With r2SCAN meta-GGA, we obtain for VMn3Ir4 (Pmmm) a cell volume per atom of 14 Å³/atom.
Calculations on YRh2Al10 (Cmcm) with r2SCAN meta-GGA yield an enthalpy of formation of -0.6 eV per atom.